Within r2SCAN+rVV10, tolbachite (copper(II) chloride) (C2/m) is found to have a calculated energy band gap of 1.14 eV.

RbK7ZnSn (P3m1) was studied in r2SCAN with the coupling to phonons, where its Sommerfeld constant γ from r2SCAN equals 14.77 mJ/(mol K²).

Within DFT-r2SCAN, SrCdAsH (P3m1) is found to have a hydrostatic charge constant (dh) of 24.5 pC/N, an algebraically smallest principal piezoelectric strain constant under a polar-axis field of -5.2 pC/N, a max. piezoelectric d_shear over all cuts of 34.4 pC/N and a maximum thickness-shear mode (TSM) coupling k² of 15.8 %.

Within DFT-r2SCAN, LiYbAlF6 (P-31c) is found to have a lattice thermal conductivity anisotropy κ_max/κ_min at 300 K (r2SCAN) of 1.2, a smallest principal value of the lattice thermal conductivity tensor at 300 K calculated with the r²SCAN functional of 2.55 W/(m K), a mean relative phonon linewidth at 300 K (r2SCAN) of 5.0 %, a maximum directional lattice thermal conductivity at 300 K from the Boltzmann transport equation with r2SCAN of 3.03 W/(m K), a Λ50 at 300 K (phonon BTE, r2SCAN) of 20.8 nm and an isotropic average of the lattice thermal conductivity tensor at 300 K without isotopic disorder (phonon Boltzmann equation, r2SCAN meta-GGA) of 2.72 W/(m K).

Within DFT-HSE06, Ba3In2O5F2 (I4/mmm) is found to have a calculated minimum direct band gap of 4.31 eV, a crystal density of 6.29 g/cc and a decomposition energy (negative if stable) of 16 meV per atom.

SrBrCl (P4/nmm) was studied in DFT-HSE06, where its mean atomic volume equals 29.0 Å³/atom.

Rb3NaPb4O6 (R3) was studied in DFT-r2SCAN, where its crystal density equals 6.29 g/cc, its decomposition energy (negative if stable) equals 26 meV per atom and its atomization energy per atom equals 3.63 eV/atom.

Within DFT-r2SCAN, Sr4NiAg (Pmc2_1) is found to have an Ep,mid/Ep,max of the three principal plasma energies of 0.93, an average interband ε2 from 800 to 2500 nm of 29.2, a mean absorption cross section per unit volume of a small sphere in water at wavelengths from 700 to 1350 nm of 8.1 μm² per μm³ and a mean absorption cross section per unit volume of a small sphere in water at wavelengths from 400 to 700 nm of 45.8 μm² per μm³.

Within DFT-r2SCAN, KNaB2O4 (R3) is found to have an enthalpy of formation of -2.42 eV/atom.

Within r2SCAN+rVV10, PdSiSe (Pca21) is found to have a crystal density of 6.69 g/cc, a decomposition energy (negative if stable) of 119 meV per atom and an atomization energy per atom of 4.47 eV/atom.

Within DFT-r2SCAN, Lu6(BO3)4(CO3)2(C2O4) (C2/c) is found to have a crystal density of 5.35 g/cc, a decomposition energy (negative if stable) of 49 meV per atom and an atomization energy per atom of 6.78 eV/atom.

Within r2SCAN+rVV10, AgBi5Te8 (C2/m) is found to have a crystal density of 7.62 g/cc, a decomposition energy (negative if stable) of 31 meV per atom and an atomization energy per atom of 2.78 eV/atom.

NaNiGe (P4/nmm) (wavelength: 633, thickness: 10) was studied in r2SCAN, for the best-conducting or the mean polarisation, where its first plasmon energy Ep (best-conducting or mean polarisation) equals 13.74 eV.

Within DFT-r2SCAN, L11 PtAg is found to have a calculated energy band gap of 0.00 eV.

RbSbClF3 (I-42m) was studied in DFT-r2SCAN, where its net magnetic moment μ equals 0.00 μB per atom.

Na4Zn3Ni9O16 (P2/m) was studied in DFT-r2SCAN, where its enthalpy of formation equals -1.33 eV/atom.